tetragonal Ta2RuPt in I4/mmm, No. 139, neutral antisite Pt on the Ta sublattice (PtTa), pure-element reservoirs, 32-atom supercell / DFT (LDA) (remark: doubtful: it includes the strain energy of another functional's geometry) / formation energy -0.25 eV
triclinic ordered Sn0.1Ge0.1Si0.8 in P1, No. 1, neutral Si self-interstitial (Si_{i}), pure-element reservoirs, 30-atom supercell / DFT-HSE06 (remark: doubtful: it includes the strain energy of another functional's geometry) / formation energy 4.18 eV
tetragonal Fr2NbSeBr5 in I4mm, No. 107, neutral interstitial He (He_{i}), pure-element reservoirs, 36-atom supercell / DFT-HSE06 (remark: doubtful: it includes the strain energy of another functional's geometry) / formation energy 0.16 eV
tetragonal Sr3Ta2O7 in I4/mmm, No. 139, neutral interstitial B (B_{i}), pure-element reservoirs, 24-atom supercell / DFT-r2SCAN / formation energy 1.03 eV
BaSrZn2 in R3m, neutral Zn interstitial, 28-atom cell, from the pure elements / r2SCAN+SOC / formation energy 0.03 eV
cubic MgIrCuAl in F-43m, No. 216, neutral antisite Ir on the Cu sublattice (IrCu), pure-element reservoirs, 32-atom supercell / vdW-DF-C09 (remark: doubtful: it includes the strain energy of another functional's geometry) / formation energy -1.01 eV
rhombohedral K4CdBr6 in R-3c, No. 167, neutral Cd vacancy (VCd), pure-element reservoirs, 44-atom supercell / DFT (LDA) (remark: doubtful: it includes the strain energy of another functional's geometry) / formation energy 4.87 eV
Co2Sb3 in R-3c, neutral N interstitial, 30-atom cell, Co-rich / DFT-r2SCAN / formation energy 1.58 eV
rhombohedral Mg2Ni3B in R-3m, No. 166, neutral Ni vacancy (VNi), pure-element reservoirs, 24-atom supercell / DFT-r2SCAN / formation energy 1.78 eV
cubic HfCr2 in Fd-3m, No. 227, neutral Cr vacancy (VCr), Hf-rich case, periodic cell with 24 atoms / DFT-PBEsol / formation energy 3.59 eV
trigonal Ba3Ti2MnO9 in P-3m1, No. 164, neutral O self-interstitial (O_{i}), pure-element reservoirs, 45-atom supercell / DFT-r2SCAN / formation energy 2.17 eV
La2Pd4GeAs3 in P-4m2, neutral As interstitial, 30-atom cell, from the pure elements / r2SCAN+SOC (remark: doubtful: it includes the strain energy of another functional's geometry) / formation energy 2.42 eV
trigonal TiV2MoN4 in P3m1, No. 156, neutral Mo vacancy (Vac_{Mo}), pure-element reservoirs, 32-atom supercell / PET-OMat-S (machine-learned potential) / formation energy 2.06 eV
cubic Ba2AlTaO6 in Fm-3m, No. 225, neutral O vacancy (VO), pure-element reservoirs, 40-atom supercell / DFT-HSE06 (remark: doubtful: it includes the strain energy of another functional's geometry) / formation energy 6.68 eV
orthorhombic ordered Sc3.5Ga1.5N in Cmmm, No. 65, neutral Ga self-interstitial (Ga_{i}), pure-element reservoirs, 24-atom supercell / PET-OMat-S (machine-learned potential) / formation energy 1.04 eV
tetragonal EuTa2O6 in P4/mmm, No. 123, neutral interstitial Li (Li_{i}), pure-element reservoirs, 36-atom supercell / DFT-PBEsol / formation energy -0.59 eV